Simulation summary

ZrIn31Sn16S16 in P2; r2SCAN+rVV10 (remark: the magnetic order is undecided); magnetic moment per atom: 0.01 μ_B/atom
La4Zn3O9 in Pnma; r2SCAN meta-GGA; magnetic moment per atom: 0.00 μ_B/atom
Ga2GeI8 in C2/m; r2SCAN+rVV10; magnetic moment per atom: 0.00 μ_B/atom
AgMg2AlS4 in Pmn21; r2SCAN+rVV10; magnetic moment per atom: 0.00 μ_B/atom
Er2Cu3In5 in Cmc21; r2SCAN meta-GGA (remark: 4f moments left out); magnetic moment per atom: 0.00 μ_B/atom
PbSb4Te7 in P-3m1; vdW-DF3-opt2; magnetic moment per atom: 0.00 μ_B/atom
Sr3Ag2Ga9 in Immm; r2SCAN meta-GGA; magnetic moment per atom: 0.00 μ_B/atom
AgSbP2Te6 in R-3; r2SCAN+rVV10; magnetic moment per atom: 0.00 μ_B/atom
gamma-GeTe in Pnma; r2SCAN+rVV10; magnetic moment per atom: 0.00 μ_B/atom
AlTaCl8 in Cmcm; r2SCAN+rVV10; magnetic moment per atom: 0.00 μ_B/atom
RbLaMo2O8 in P4/nnc; HSE06 hybrid DFT; magnetic moment per atom: 0.00 μ_B/atom
Mg2C in Fm-3m; r2SCAN meta-GGA; magnetic moment per atom: 0.00 μ_B/atom